Simulation summary

compound & method & remark & result \\
\hline
melt-quenched amorphous 68.4TiO$_2$·31.6Ga$_2$O$_3$ & r2SCAN+rVV10 & a learned potential made the glass; this method failed its lab check; its conductivities tend to be low & Allen–Feldman κ at 100 K 0.492 W/(m·K); Allen–Feldman κ at 150 K 0.698 W/(m·K); Allen–Feldman κ at 200 K 0.845 W/(m·K); Allen–Feldman κ at 250 K 0.950 W/(m·K); Allen–Feldman κ at 400 K 1.12 W/(m·K); Allen–Feldman κ at 500 K 1.18 W/(m·K) \\
melt-quenched amorphous 63Ta$_2$O$_5$·24Al$_2$O$_3$·13La$_2$O$_3$ & r2SCAN+rVV10 & a learned potential made the glass; this method failed its lab check; its conductivities tend to be low & Allen–Feldman κ at 100 K 0.356 W/(m·K); Allen–Feldman κ at 150 K 0.482 W/(m·K); Allen–Feldman κ at 200 K 0.574 W/(m·K); Allen–Feldman κ at 250 K 0.641 W/(m·K); Allen–Feldman κ at 400 K 0.756 W/(m·K); Allen–Feldman κ at 500 K 0.795 W/(m·K) \\
amorphous Zn62In24Ga14 oxide & r2SCAN+rVV10 & a learned potential made the glass; this method failed its lab check; its conductivities tend to be low & Allen–Feldman κ at 600 K 0.866 W/(m·K) \\
melt-quenched amorphous C$_{61}$H$_{39}$ (1.654 g/cc) & r2SCAN+rVV10 & a learned potential made the glass; this method failed its lab check; its conductivities tend to be low & Allen–Feldman κ at 100 K 0.348 W/(m·K); Allen–Feldman κ at 150 K 0.530 W/(m·K); Allen–Feldman κ at 200 K 0.687 W/(m·K); Allen–Feldman κ at 250 K 0.820 W/(m·K); Allen–Feldman κ at 400 K 1.10 W/(m·K); Allen–Feldman κ at 500 K 1.22 W/(m·K) \\